Computed values

r2SCAN meta-GGA gives K2B4O7 (P-1) an elastic constant (C44) of 25.1 GPa, an elastic constant (C55) of 26.9 GPa, an elastic constant (C66) of 25.0 GPa, an elastic constant (C14) of -6.8 GPa, an elastic constant (C15) of 3.0 GPa and an elastic constant (C16) of -4.9 GPa.

r2SCAN meta-GGA predicts that Ca2PtIn (P4/mmm) has an elastic constant (C11) of 80.5 GPa, an elastic constant (C12) of 34.2 GPa, an elastic constant (C13) of 46.3 GPa, an elastic constant (C33) of 47.1 GPa, an elastic constant (C44) of 35.6 GPa and an elastic constant (C66) of 35.0 GPa.

r2SCAN meta-GGA gives Sc5CO5 (C2/m) an elastic constant (C11) of 311 GPa, an elastic constant (C12) of 88.3 GPa, an elastic constant (C13) of 82.1 GPa, an elastic constant (C22) of 360 GPa, an elastic constant (C23) of 85.9 GPa and an elastic constant (C33) of 356 GPa.

r2SCAN meta-GGA predicts that Sr2TaN3 (Cmc21) has an elastic constant (C44) of 54.9 GPa, an elastic constant (C55) of 47.2 GPa and an elastic constant (C66) of 19.3 GPa.

r2SCAN meta-GGA gives La3In2 (Immm) an elastic constant (C44) of 14.3 GPa, an elastic constant (C55) of 28.4 GPa and an elastic constant (C66) of 34.4 GPa.

r2SCAN meta-GGA predicts that GdMoO4Cl (C2/m) has an elastic constant (C44) of 13.3 GPa, an elastic constant (C55) of 32.8 GPa, an elastic constant (C66) of 5.2 GPa, an elastic constant (C15) of 9.3 GPa, an elastic constant (C25) of -4.0 GPa and an elastic constant (C35) of -4.0 GPa.

r2SCAN meta-GGA gives TmZn3 (Pnma) an elastic constant (C44) of 48.4 GPa, an elastic constant (C55) of 53.2 GPa and an elastic constant (C66) of 67.9 GPa.

r2SCAN meta-GGA gives Sc3NiPd2 (P4/mmm) an elastic constant (C11) of 173 GPa, an elastic constant (C12) of 88.7 GPa, an elastic constant (C13) of 95.0 GPa, an elastic constant (C33) of 171 GPa, an elastic constant (C44) of 45.5 GPa and an elastic constant (C66) of 47.0 GPa.

r2SCAN meta-GGA predicts that BaFeN3 (Cmcm) (remark: elastically unstable) has an elastic constant (C11) of 195 GPa, an elastic constant (C12) of 62.0 GPa, an elastic constant (C13) of 27.3 GPa, an elastic constant (C22) of 127 GPa, an elastic constant (C23) of 36.9 GPa and an elastic constant (C33) of 153 GPa.

r2SCAN meta-GGA predicts that RbEu(SO4)2 (C2/c) has an elastic constant (C44) of 31.2 GPa, an elastic constant (C55) of 12.3 GPa, an elastic constant (C66) of 13.3 GPa, an elastic constant (C15) of 0.3 GPa, an elastic constant (C25) of -3.6 GPa and an elastic constant (C35) of -4.3 GPa.

r2SCAN meta-GGA predicts that Mg2ZnS3 (Cc) has an elastic constant (C44) of 22.0 GPa, an elastic constant (C55) of 21.1 GPa, an elastic constant (C66) of 28.7 GPa, an elastic constant (C15) of 10.9 GPa, an elastic constant (C25) of -10.2 GPa and an elastic constant (C35) of -0.3 GPa.

r2SCAN meta-GGA predicts that Ca2Mg5Zn5 (Pmmm) has an elastic constant (C44) of 28.9 GPa, an elastic constant (C55) of 34.3 GPa and an elastic constant (C66) of 38.1 GPa.